With HSE06, we obtain for Mg4Y5Zn (No. 123) (remark: doubtful: it includes the strain energy of another functional's geometry) a formation energy of -0.19 eV atom⁻¹.
Calculations on YGaCu2O4 (No. 44) with PBEsol yield a formation energy of -1.82 eV atom⁻¹.
Calculations on MgSbSe3 (No. 148) with PET-OMAD-S+D3(BJ) (machine-learned potential) yield a formation energy of -0.44 eV atom⁻¹.
With vdW-DF-cx, we obtain for La4CoSb2 (No. 65) a formation energy of -0.69 eV atom⁻¹.